According to DFT (r2SCAN), CaPdBi2O6 (space group R3, rhombohedral) has a D_calc of 7.810 g cm⁻³, an average distance from each atom to its closest neighbor of 2.095 Å, a unit-cell edge length a of 5.800 Å, a c-axis lattice parameter of 14.46 Å and an average nearest-neighbor distance at the 6-coordinate Ca site of 2.288 Å.